Ir1 Nb8(100) (space group I4/mmm, no. 139), 4.8 Å thick layer
functional: GGA-PBEsol
E_vac − EF: 3.83 eV

Ru3Rh3Co2 (space group R-3m)
functional: SevenNet-l3i5 (machine-learned potential)
G_VRH: 92.86 GPa
polycrystalline Young's modulus (Hill): 248.2 GPa
elastic modulus C11: 420.6 GPa
elastic modulus C12: 201.9 GPa
elastic modulus C13: 164.1 GPa
elastic modulus C33: 384.8 GPa

IrO2 (space group Pa-3), Pd substituting for Ir, 1 in 16
functional: r²SCAN
mean density of states in a window of roughly ±0.4 eV centred on EF: 0.600 states/eV per atom

V2WB6 (space group P6/mmm), neutral W-on-V antisite, 27-atom cell, from the pure elements
functional: DFT-LDA
remark: doubtful: it includes the strain energy of another functional's geometry
formation energy E_f: 1.83 eV

lead chloride (PbCl2) (space group Fm-3m, no. 225), neutral chlorine self-interstitial, 24-atom supercell
functional: MS0
cell spin magnetic moment: 1 μB
maximum site-projected spin moment: 0.370 μB

Al2 N3 Ti5 (space group R-3m, no. 166), neutral aluminum-on-nitrogen antisite (site 1 of 2), 40-atom host supercell, chemical potentials taken from the elemental phases
functional: OFR2
remark: doubtful: it includes the strain energy of another functional's geometry
formation energy E_f: 8.86 eV

NaGeF2Br (space group P21/m)
functional: PET-MAD-S 1.6 (machine-learned potential)
highest Gamma-point phonon wavenumber of the calculated cell: 485.1 cm-1

As1 Cu1 F1 Sr1(100) (space group P4/nmm, no. 129), 10.2 Å thick layer
functional: HSE
E_vac − EF: 3.62 eV

thallium monotelluride (TlTe) (space group C2/c, no. 15)
functional: HSE
remark: doubtful
mean density of states in a window of roughly ±0.4 eV centred on EF: 0.226 states/eV per atom

Pt1 Sc1 Y1(10-10) (space group P-62m, no. 189), 12.2 Å thick layer
functional: GGA-PBEsol
E_vac − EF: 2.95 eV

Ba2 Ni1 Pt1(11-20) (space group R3m, no. 160), 8.6 Å thick layer
functional: GGA-PBEsol
magnetic moment: 0.04 μB per atom

Cu7BiO12 (space group Im-3), neutral O vacancy, 40-atom cell, from the pure elements
functional: MACE-MPA-0 (machine-learned potential)
formation energy E_f: 0.77 eV

Cd7 Te8 Zn1 (space group P3m1, no. 156), arsenic-on-tellurium substitution (site 3 of 8), 1-in-24 replacement
functional: r2SCAN+rVV10
calculated electronic gap between occupied and empty levels: 0.000 eV

As1 Sb3 Y4 (space group Cmmm, no. 65), silicon-on-arsenic substitution, 1-in-4 replacement
functional: r²SCAN
substitution energy E_sub: 2.40 eV

Ir2Co, (110) film, about 9 Å thick ({100} on the underlying cubic axes)
functional: HSE
mean density of states in a window of roughly ±0.2 eV centred on EF: 0.575 states/eV per atom
spin polarization around the Fermi energy: -2.55 %
maximum site-projected spin moment: 2.265 μB

HfZr3N4 (space group P4/mmm)
functional: PET-OMAD-S (machine-learned potential)
heat of formation: -1.97 eV atom⁻¹

LiMgPdSn-type CrFeCoGe
functional: r²SCAN
mean density of states in a window of roughly ±0.2 eV centred on EF: 0.529 states/eV per atom
average Fermi velocity: 1.813 10⁵ m/s
spin polarization around the Fermi energy: 95.13 %
maximum site-projected spin moment: 2.098 μB

Ba1 Mn1 P2 Rh1 (space group I-4m2, no. 119)
functional: GGA-PBEsol
unit-cell parameter a: 3.913 angstrom
unit cell dimension c: 12.09 angstrom
ρ_calc: 6.405 g cm⁻³
nearest-neighbor distance averaged over all atoms: 2.483 angstrom
min. internuclear distance: 2.268 angstrom

PtSbSe (space group Pmn21), (100) surface, 10.2 Å film
functional: optB88-vdW
remark: doubtful: it includes the strain energy of another functional's geometry
γ_surf: 0.94 J m⁻²

Al1 Rh2 Ti1(100) (space group I4/mmm, no. 139), 4.1 Å thick layer
functional: DFT-LDA
E_vac − EF: 4.44 eV

germanium nitride (Ge3N4) (space group I41/amd, no. 141), molybdenum-on-germanium substitution (6-fold site), 1-in-12 replacement
functional: r2SCAN+rVV10
calculated electronic gap between occupied and empty levels: 0.000 eV

Mg1 Pd1 Rh1 Zn1 (space group F-43m, no. 216)
functional: DFT-LDA
mean density of states in a window of roughly ±0.4 eV centred on EF: 0.292 states/eV per atom

MnGe (space group P6/mmm), (10-10) surface, 15.9 Å film
functional: GGA-PBEsol
E_vac − EF: 4.48 eV

Be2 Mg1 S3(010) (space group Cc, no. 9), 10.9 Å thick layer
functional: r²SCAN
electron affinity (EA): 2.49 eV